DFT results

DFT-HSE06 run on orthorhombic CeBaO₃ [Pnma] finished: formation energy = -3.20 eV per atom; vs experiment: formation enthalpy -1686.5 kJ/mol (298.15 K, calorimetry)
r²SCAN+rVV10 run on Bi₂TaTi [C2/m] finished: formation energy = -0.09 eV per atom
DFT-r2SCAN run on Bi₄InCuBa₄ [Amm2] finished: formation energy = -0.87 eV per atom
r²SCAN+rVV10 run on Zn3Sb2 [P42/nmc], no spin finished: formation energy = 0.00 eV per atom; vs experiment: Zn3Sb2 (phase not stated): formation enthalpy -0.0632 eV/atom (298 K)
r²SCAN+rVV10 run on VCrTe₄ [P2/m] finished: formation energy = -0.44 eV per atom
r²SCAN+U+rVV10 run on MnAgSbO₄F₂ [P2₁/c] finished: formation energy = -1.70 eV per atom
r²SCAN+U run on WCrMg₂O₆ [P1] finished: formation energy = -2.54 eV per atom
DFT-r2SCAN run on ScCuO [R-3m] finished: formation energy = -1.91 eV per atom
DFT-r2SCAN run on Ti₄C [Cmmm] finished: formation energy = -0.36 eV per atom
r²SCAN+rVV10 run on Ge₂TeS₆ [P2₁/c] finished: formation energy = -0.25 eV per atom
DFT-r2SCAN run on Ga₆CoO [P-1] finished: formation energy = -0.46 eV per atom
DFT-r2SCAN run on LiSi₂N₃ [Cmc2₁] finished: formation energy = -1.32 eV per atom
r²SCAN+rVV10 run on Ag2TiNbS4 [Pmmn] finished: formation energy = -0.98 eV per atom
DFT-r2SCAN run on RuCu₂O₃ [P-1] finished: formation energy = -0.78 eV per atom
DFT-r2SCAN run on GaSc₃O₄ [R3] finished: formation energy = -3.21 eV per atom
DFT-r2SCAN run on In₆Nb₃Si [P-6m2] finished: formation energy = -0.09 eV per atom